First-principles data

EAM (force field) run on CuMo₈ [I4/mmm, no. 139] finished: elastic stiffness constant C44 = 106.0 GPa, ν_VRH = 0.287, vL (polycrystal) = 6.119 km/s, speed of sound (shear waves, polycrystal) = 3.344 km/s, Debye temperature (elastic) = 446.0 K
MACE-MPA-0 (machine-learned potential) run on AsCoLa [I4₁md, no. 109], using the LaPtAs cell parameters finished: elastic stiffness constant C44 = 32.17 GPa, ν_VRH = 0.226, vL (polycrystal) = 3.787 km/s, speed of sound (shear waves, polycrystal) = 2.252 km/s, Debye temperature (elastic) = 260.7 K
PET-MAD-S 1.6 (machine-learned potential) run on BaSrMgH6 [P3m1] finished: elastic stiffness constant C44 = 40.05 GPa, ν_VRH = 0.173, vL (polycrystal) = 5.130 km/s, speed of sound (shear waves, polycrystal) = 3.224 km/s, Debye temperature (elastic) = 447.9 K
PBEsol run on MgRuIrSn [F-43m] finished: elastic stiffness constant C44 = 116.7 GPa, ν_VRH = 0.274, vL (polycrystal) = 5.245 km/s, speed of sound (shear waves, polycrystal) = 2.926 km/s, Debye temperature (elastic) = 389.9 K
EAM (force field) run on Ni7Pt2 [P-62m] finished: elastic stiffness constant C44 = 20.39 GPa, ν_VRH = 0.394, vL (polycrystal) = 4.309 km/s, speed of sound (shear waves, polycrystal) = 1.804 km/s, Debye temperature (elastic) = 268.7 K
PET-OMat-S (machine-learned potential) run on GaNiPtSc [P6₃mc, no. 186] finished: elastic stiffness constant C44 = 39.41 GPa, ν_VRH = 0.343, vL (polycrystal) = 4.419 km/s, speed of sound (shear waves, polycrystal) = 2.161 km/s, Debye temperature (elastic) = 286.3 K
Stillinger-Weber (force field) run on ordered Hg₀.₆Zn₀.₄Te [R3m, no. 160] finished: elastic stiffness constant C44 = 13.73 GPa, ν_VRH = 0.341, vL (polycrystal) = 3.098 km/s, speed of sound (shear waves, polycrystal) = 1.521 km/s, Debye temperature (elastic) = 161.1 K
LDA run on Bi₂GeLa [P4/mmm, no. 123] finished: elastic stiffness constant C44 = 36.97 GPa, ν_VRH = 0.310, vL (polycrystal) = 3.277 km/s, speed of sound (shear waves, polycrystal) = 1.719 km/s, Debye temperature (elastic) = 191.5 K
PET-OMAD-S (machine-learned potential) run on N₃Sc₂Sn [P3̄m1, no. 164] finished: elastic stiffness constant C44 = 112.7 GPa, ν_VRH = 0.224, vL (polycrystal) = 7.556 km/s, speed of sound (shear waves, polycrystal) = 4.506 km/s, Debye temperature (elastic) = 656.0 K
PET-OMat-S (machine-learned potential) run on Nb4Ni3 [P6/mmm] finished: elastic stiffness constant C44 = 71.64 GPa, ν_VRH = 0.293, vL (polycrystal) = 5.866 km/s, speed of sound (shear waves, polycrystal) = 3.174 km/s, Debye temperature (elastic) = 428.0 K
r2SCAN run on GaNi₉Sc₂ [P4/mmm, no. 123] (remark: doubtful) finished: elastic stiffness constant C44 = 114.5 GPa, ν_VRH = 0.296, vL (polycrystal) = 5.957 km/s, speed of sound (shear waves, polycrystal) = 3.207 km/s, Debye temperature (elastic) = 466.2 K
MACE-MPA-0 (machine-learned potential) run on In₂O₆W [I4̄2m, no. 121] finished: elastic stiffness constant C44 = 38.53 GPa, ν_VRH = 0.350, vL (polycrystal) = 5.198 km/s, speed of sound (shear waves, polycrystal) = 2.497 km/s, Debye temperature (elastic) = 350.1 K
PET-OMat-S+D3(BJ) (machine-learned potential) run on Ca2PbBr6 [P-31m] finished: elastic stiffness constant C44 = 5.43 GPa, ν_VRH = 0.279
MACE-MPA-0 (machine-learned potential) run on Ag₃Au₅Zr₄ [I4mm, no. 107] finished: elastic stiffness constant C44 = 50.75 GPa, ν_VRH = 0.385, vL (polycrystal) = 3.485 km/s, speed of sound (shear waves, polycrystal) = 1.505 km/s, Debye temperature (elastic) = 188.6 K
PET-OMat-S (machine-learned potential) run on InNScY₂ [P4/mmm, no. 123] finished: elastic stiffness constant C44 = 76.20 GPa, ν_VRH = 0.200, vL (polycrystal) = 5.694 km/s, speed of sound (shear waves, polycrystal) = 3.487 km/s, Debye temperature (elastic) = 415.9 K
SevenNet-0 (machine-learned potential) run on GaLaPt₂ [P6₃/mmc, no. 194] finished: elastic stiffness constant C44 = 27.01 GPa, ν_VRH = 0.378, vL (polycrystal) = 3.259 km/s, speed of sound (shear waves, polycrystal) = 1.444 km/s, Debye temperature (elastic) = 175.7 K
r2SCAN run on Mg3PN3 [P63/mmc], on the lattice of Mg3BN3 finished: elastic stiffness constant C44 = 95.33 GPa, ν_VRH = 0.330, vL (polycrystal) = 8.293 km/s, speed of sound (shear waves, polycrystal) = 4.175 km/s, Debye temperature (elastic) = 603.5 K
MACE-MPA-0 (machine-learned potential) run on Al7P4Sb3 [R3m] finished: elastic stiffness constant C44 = 29.03 GPa, ν_VRH = 0.314, empirical Vickers hardness estimate = 4.705 GPa, vL (polycrystal) = 5.873 km/s, speed of sound (shear waves, polycrystal) = 3.058 km/s, Debye temperature (elastic) = 352.5 K
SevenNet-l3i5 (machine-learned potential) run on O₆RuTi₂ [P312, no. 149] finished: elastic stiffness constant C44 = 81.78 GPa, ν_VRH = 0.355, vL (polycrystal) = 7.704 km/s, speed of sound (shear waves, polycrystal) = 3.650 km/s, Debye temperature (elastic) = 558.0 K
SevenNet-l3i5+D3(BJ) (machine-learned potential) run on LiO2Cl [P42/ncm] finished: elastic stiffness constant C44 = 10.41 GPa, ν_VRH = 0.238
PET-OMat-S (machine-learned potential) run on AlNiTi [P6₃/mmc, no. 194] finished: elastic stiffness constant C44 = 29.23 GPa, ν_VRH = 0.347, vL (polycrystal) = 6.009 km/s, speed of sound (shear waves, polycrystal) = 2.906 km/s, Debye temperature (elastic) = 404.7 K
MACE-MPA-0 (machine-learned potential) run on ordered SrCd₀.₅Zn₀.₅OSe [P3m1, no. 156] finished: elastic stiffness constant C44 = 18.89 GPa, ν_VRH = 0.309, vL (polycrystal) = 3.900 km/s, speed of sound (shear waves, polycrystal) = 2.052 km/s, Debye temperature (elastic) = 242.1 K
PET-MAD-S 1.6 (machine-learned potential) run on CuPd₂Sn [P4/mmm, no. 123] finished: elastic stiffness constant C44 = 56.90 GPa, ν_VRH = 0.342, vL (polycrystal) = 4.130 km/s, speed of sound (shear waves, polycrystal) = 2.022 km/s, Debye temperature (elastic) = 271.6 K
MACE-MPA-0 (machine-learned potential) run on AlCaInNi₂ [I4̄m2, no. 119] finished: elastic stiffness constant C44 = 28.06 GPa, ν_VRH = 0.338, vL (polycrystal) = 4.383 km/s, speed of sound (shear waves, polycrystal) = 2.171 km/s, Debye temperature (elastic) = 273.5 K
PET-MAD-S 1.6 (machine-learned potential) run on Cd2GeSiAs4 [I-42m] finished: elastic stiffness constant C44 = 40.81 GPa, ν_VRH = 0.295, vL (polycrystal) = 4.382 km/s, speed of sound (shear waves, polycrystal) = 2.361 km/s, Debye temperature (elastic) = 269.2 K
MACE-MPA-0 (machine-learned potential) run on Au₂BaSi [R3m, no. 160] finished: elastic stiffness constant C44 = 16.49 GPa, ν_VRH = 0.404, vL (polycrystal) = 2.886 km/s, speed of sound (shear waves, polycrystal) = 1.160 km/s, Debye temperature (elastic) = 132.2 K
PET-OMat-S (machine-learned potential) run on Ni4Pd3 [I4/mmm] finished: elastic stiffness constant C44 = 105.3 GPa, ν_VRH = 0.336, vL (polycrystal) = 5.135 km/s, speed of sound (shear waves, polycrystal) = 2.551 km/s, Debye temperature (elastic) = 364.3 K
PET-OMat-S (machine-learned potential) run on La3Cu7Pd2 [R-3m] finished: elastic stiffness constant C44 = 23.60 GPa, ν_VRH = 0.371, vL (polycrystal) = 3.812 km/s, speed of sound (shear waves, polycrystal) = 1.726 km/s, Debye temperature (elastic) = 222.2 K
MACE-MPA-0 (machine-learned potential) run on Sc2ZrPd [P4/mmm] finished: elastic stiffness constant C44 = 42.28 GPa, ν_VRH = 0.319, vL (polycrystal) = 4.619 km/s, speed of sound (shear waves, polycrystal) = 2.382 km/s, Debye temperature (elastic) = 289.6 K
PET-MAD-S 1.6 (machine-learned potential) run on BaCaBi [P4/nmm] finished: elastic stiffness constant C44 = 12.81 GPa, ν_VRH = 0.238, vL (polycrystal) = 2.937 km/s, speed of sound (shear waves, polycrystal) = 1.723 km/s, Debye temperature (elastic) = 168.4 K
PET-OMat-S (machine-learned potential) run on Sr2CoPd3Ga4 [P-4m2] (remark: doubtful: it relaxed to a cell whose proportions differ from the given one's by over 8%) finished: elastic stiffness constant C44 = 31.66 GPa, ν_VRH = 0.356, vL (polycrystal) = 3.895 km/s, speed of sound (shear waves, polycrystal) = 1.843 km/s, Debye temperature (elastic) = 227.7 K
PET-OMAD-S (machine-learned potential) run on HRbSeZn [R3̄m, no. 166] finished: elastic stiffness constant C44 = 23.05 GPa, ν_VRH = 0.262, vL (polycrystal) = 3.619 km/s, speed of sound (shear waves, polycrystal) = 2.057 km/s, Debye temperature (elastic) = 241.3 K